Computed values

Within r²SCAN, MgGa2Te4 (space group P-42m) is found to have a lattice parameter a of 5.991 Å, a lattice constant c of 6.332 Å, a theoretical density of 4.925 g/cm³ and an average nearest-neighbor distance of 2.674 Å.

ZrTiSi2 (space group Pmn21) was studied in r²SCAN, where its lattice parameter a equals 3.716 Å, its b lattice parameter equals 6.751 Å, its lattice constant c equals 5.172 Å, its theoretical density equals 4.998 g/cm³, its average nearest-neighbor distance equals 2.534 Å and its minimum Ti–neighbor distance d$_{min}$ equals 2.581 Å.

CoIr$_{2}$Zr (space group C2/m) was studied in PBEsol, where its lattice parameter a equals 5.464 Å, its b lattice parameter equals 5.462 Å, its lattice constant c equals 3.849 Å, its theoretical density equals 15.46 g/cm³, its average nearest-neighbor distance equals 2.726 Å and its average distance between Co and its 12 nearest neighbours equals 2.728 Å.

Within PBEsol, NaRbS (space group P4/nmm) (uniaxial [001] strain of +1%) is found to have a lattice parameter a of 4.635 Å, a lattice constant c of 7.617 Å, a theoretical density of 2.852 g/cm³, an average nearest-neighbor distance of 2.988 Å, a shortest center-to-vertex distance in the Rb coordination polyhedron of 3.340 Å and a maximum first-shell bond length around rubidium of 3.546 Å. Experiment gives unstrained NaRbS (anti-PbFCl, P4/nmm) a = 4.711, c = 7.56 Å.